Calculated properties

Compound; Case; Functional; Remark; Molecular adsorption energy (negative if bound) [eV]
dried amorphous SiO2 surface exposing strained Si sites (free OH density 1.4 nm⁻²); PCl3 adsorbed, lateral cell area: 1.45 nm²; r2SCAN+rVV10; "not checked against measurements; one patch of a glass that a learned potential made; the slab has a lower form"; -0.60